Q: What does RPBE//r2SCAN+rVV10 give for the etch step (*O)3Si(SH) + HF(g) + H2O(g) → (*O)3SiF + H2O(g) + H2S(g) (HF replacing SH, with H2O as the proton's relay) on α-cristobalite SiO2(101) slab terminated by 4.9 single Si–OH groups per nm² of surface (periodic slab with a lateral area of 1.63 nm²) (remark: r2SCAN+rVV10 missed its lab check on barriers)?
A: The E_a (from the adsorbed state) is 1.44 eV.